Calculated properties

Crystal, Space group, Method, Remark, Result
YMnPdGe2, I-4m2, PBEsol+DMFT, -, largest persistent d-electron local moment in the paramagnet 3.145 Bohr magnetons; instantaneous d-shell moment (maximum over sites) 3.378 Bohr magnetons
CaHF, Pmmn, CHGNet 0.3.0 (machine-learned potential), -, volume per atom 14 A^3/atom
Nb6WSi, Pm-3, PBEsol+DMFT, -, largest persistent d-electron local moment in the paramagnet 0.065 Bohr magnetons; instantaneous d-shell moment (maximum over sites) 1.727 Bohr magnetons; mass enhancement m*/m 1.081
Ge4Se3Te, R3m, HSE06 hybrid DFT, -, calculated bandgap 0.7 eV
Sb4S2TeSeCl4, Cm, PET-OMat-S+D3(BJ) (machine-learned potential), doubtful: it relaxed to a cell whose proportions differ from the given one's by over 8%, lowest zone-center optical phonon frequency (negative if imaginary) 22.48 cm^-1
WMnFeGa, P-43m, r2SCAN meta-GGA, -, ρ_calc 12.06 g cm⁻³; average nearest-neighbor distance ⟨dNN⟩ 2.512 Å; lattice constant a 5.855 Å
TiWAl6, C2/m, MACE-MPA-0 (machine-learned potential), -, E_f -0.3 eV per atom
SrCaNI, R-3m, r2SCAN+D3(BJ), -, calculated bandgap 2.5 eV